Simulation summary

When an O atom (bonded to 1 In and 3 Zn; 2.51 Å from the defect) at an O vacancy with one H 2.5 Å away (charge -1; as H on metal; the missing O was bonded to 2 In and 2 Zn; the metals nearest to the vacant site are In at 1.6 Å, In at 1.9 Å, In at 2.5 Å, Zn at 2.5 Å and Zn at 2.8 Å) in amorphous In-Ga-Zn oxide (In:Ga:Zn = 5:1:6) is calculated with HSE06 on r2SCAN geometries (remark: such values missed their lab check; a learned potential made the glass; it may ionize in a larger cell; metals trap two of the electrons, and in HSE06 such forms are almost never as stable as charge +1; includes a lasting rearrangement of the glass), the ¹⁷O C_Q is 2.42 MHz.
We ran r2SCAN+rVV10 on a free-standing (-111) film of 6 cation layers cut from monoclinic (P21/c) Hf0.5Zr0.5O2 (Hf and Zr in alternate planes, bare, doped with 1 Y for Hf and 1 interstitial H per 44 Å² cell, dopants in the outermost cation layer) (remark: not checked against measurements; the k-mesh can miss a band edge) and found that its dopant-side surface ionization potential is 5.89 eV, its ionization energy at the surface far from the dopants is 6.83 eV, its dopant-side electron affinity is 1.95 eV, its electron affinity (E_vac − E_C), far face is 2.89 eV and its calculated band gap (counting any surface states) is 3.94 eV.
When a pair made of a N-for-O substitution and an Al-for-In substitution (N_O–Al_In) in bixbyite In2O3 (No. 206) (charge +2, spin 1/2, on the In site with 6 O at a mean 2.19 Å, about C1 symmetry, nucleus: O with 1 Al at 1.96 Å and 3 In at 2.17 to 2.22 Å, 2.82 Å from the atom with the most spin) is calculated with r2SCAN on HSE06 geometries (remark: in a test radical the isotropic part was over 25% off the all-electron value), the ¹⁷O Fermi contact term is -11.2 MHz and the ¹⁷O dipolar hyperfine coupling T (A∥ = a_iso + 2T) is -4.38 MHz.
We ran optB88-vdW//rev-vdW-DF2 on the reaction Mo(C6H6)2* → Mo(C6H6)* + C6H6* on Mo(110) precovered with 9.1 CO per nm² (1.75 nm² cell) (remark: the same calculation in rev-vdW-DF2 missed its lab check on clean surfaces' barriers; the barrier may be too high, as the path starts above the reactants' lowest state; the path may rise further; any barrier to entering the layer is left out; only an estimate, as no saddle converged) and found that its E_TS relative to the gas-phase reactant is -1.23 eV.